First-principles data

r2SCAN meta-GGA predicts that rhombohedral ZnHfO3 [R3c] (+0.75% [1-100] uniaxial strain) has an a-axis length of 5.309 Å, a cell length c of 14.29 Å, a mass density of 8.377 g/cm^3, a mean nearest-neighbor separation of 2.002 Å, a shortest Zn nearest-neighbour distance of 1.988 Å and a longest center-to-vertex distance in the Zn coordination polyhedron of 1.996 Å.
DFT (PBEsol) gives Mn2AlB2 MAB phase (+2% [100] uniaxial strain, lateral dimensions fixed) a softest optical mode frequency at q = 0 (negative if unstable) of 219.3 cm^-1.
HSE06 hybrid DFT gives orthorhombic Pb2ZnSSe2 [Imm2] a computed minimum direct energy gap of 1.431 eV.
DFT (PBEsol) gives SrPbO3 [I4/mcm] (remark: doubtful: the gap is so narrow that the bands may be inverted) an effective mass of electrons of 0.20 m_e.
optB88-vdW gives monoclinic BiSbTe3 [P2/m] a softest optical mode frequency at q = 0 (negative if unstable) of 28.95 cm^-1.
r2SCAN meta-GGA gives monoclinic ordered PbSi0.5Ge1.5 [Cm] (under an applied pressure of 2 GPa) a mean atomic volume of 26.8 Å³ per atom.
HSE06 hybrid DFT predicts that Ba2Zn2SiPb [P-6m2] has an electronic DOS in a window of about ±0.2 eV centered on the Fermi energy of 0.237 states/eV per atom, an isotropic shear modulus μ (Hill approximation) of 26.32 GPa, an E_Hill of 64.53 GPa, a second-order elastic constant C11 of 83.49 GPa, a second-order elastic constant C12 of 23.51 GPa and a second-order elastic constant C13 of 23.43 GPa.
rSCAN gives orthorhombic YSc2GaN4 [Cmmm] (remark: doubtful: it includes the strain energy of another functional's geometry) a ΔH_f of -1.58 eV atom⁻¹.